Ag₂MgSSe₃Si (Cm, monoclinic)
functional: strained cells' stresses (r²SCAN)
longitudinal elastic stiffness given to AMSET: 77 GPa

Li₂O₂Pt (Immm, orthorhombic)
functional: strained cells' stresses (r²SCAN)
longitudinal elastic stiffness given to AMSET: 166 GPa

Cu2CdGeTe2S2 (C2), temperature: 600, bands: hse06, carriers: holes, doping: 19
functional: strained cells' stresses (r²SCAN+rVV10)
longitudinal elastic stiffness given to AMSET: 99 GPa

Li2GeTe3 (Cmc21)
functional: strained cells' stresses (r²SCAN)
longitudinal elastic stiffness given to AMSET: 36 GPa

As₃SbSi₂Zn₂ (C2, monoclinic)
functional: strained cells' stresses (r²SCAN)
longitudinal elastic stiffness given to AMSET: 130 GPa

Mg₄Se₅Zn (R3m, rhombohedral)
functional: strained cells' stresses (r²SCAN+rVV10)
longitudinal elastic stiffness given to AMSET: 78 GPa

corundum-type diindium trioxide
functional: strained cells' stresses (r²SCAN)
longitudinal elastic stiffness given to AMSET: 268 GPa

AsRuTe (P2₁/c, monoclinic)
functional: strained cells' stresses (r²SCAN+rVV10)
longitudinal elastic stiffness given to AMSET: 263 GPa

beta-silver gallate
functional: strained cells' stresses (r²SCAN)
longitudinal elastic stiffness given to AMSET: 134 GPa

AlCuMg₂Se₄ (I4̄2m, tetragonal)
functional: strained cells' stresses (r²SCAN+rVV10)
longitudinal elastic stiffness given to AMSET: 90 GPa

dicopper sulfide (Cu₂S) (P4₃2₁2, tetragonal)
functional: strained cells' stresses (r²SCAN)
longitudinal elastic stiffness given to AMSET: 146 GPa

CdMg₂Se₃ (Cc, monoclinic)
functional: strained cells' stresses (r²SCAN)
longitudinal elastic stiffness given to AMSET: 72 GPa